Simulation summary

PBEsol predicts that the (11-20) surface plane of HgCdSeTe (R3m) (4.5 Å thick film) has an ionization potential of 5.35 eV.
HSE06 gives a 2D sheet of W2MoSeS5 (remark: doubtful) an ionization potential of 5.89 eV.
PBE predicts that the (001) surface of rutile HfO2 (P42/mnm) (4.8 Å film) has an ionization potential of 4.76 eV.
vdW-DF-cx gives a (11-20)-cut slab of aluminum nitride (AlN) (~8 Å thick, outermost Al replaced by Ga) an ionization potential of 5.94 eV.
rVV10 gives a 2D sheet of CrSiTe3 (R-3) (1 layer thick) an ionization potential of 5.11 eV.
LDA predicts that the (010) surface plane of ordered AlP0.25As0.75 (Cm) (6.0 Å thick film) has an ionization potential of 5.73 eV.
HSE06@PBE predicts that a sheet of Pt4SeS7 (remark: doubtful) has an ionization potential of 6.78 eV.
HSE06@PBE gives the (010) surface plane of ordered Sn0.5Ge0.5O2 (P2_1/c) (7.0 Å thick film) an ionization potential of 9.35 eV.
PBEsol gives the (0001) surface plane of quartz (SiO2) (P3_121) (9.2 Å thick film) an ionization potential of 8.54 eV. Measurements on SiO2 (amorphous) find an ionisation energy of 9.4 eV.
HSE06@PBE gives the (010) surface plane of Al2B3P5 (Cm) (6.8 Å thick film) an ionization potential of 5.89 eV.
LDA gives the (100) surface of LaCuOS (P4/nmm) (3.9 Å film) an ionization potential of 4.49 eV.
PBEsol predicts that the (11-20) surface plane of In2CS (R3m) (7.6 Å thick film) has an ionization potential of 4.96 eV.
PBEsol gives the (11-20) surface plane of GaInBAs3 (P3m1) (7.8 Å thick film) an ionization potential of 4.98 eV.
PBE+D3(BJ) gives the (001) surface of α-Sn (Fd-3m) (16.4 Å film, hydrogen-capped) an ionization potential of 4.44 eV.
LDA gives a 2D sheet of ordered W0.5Mo0.5S2 (Cm) (2 monolayers) (remark: doubtful) an ionization potential of 5.37 eV.
PBEsol predicts that the (010) surface plane of tin germanide (SnGe5) (Imm2) (12.4-Å-thick slab passivated with hydrogen) has an ionization potential of 4.18 eV.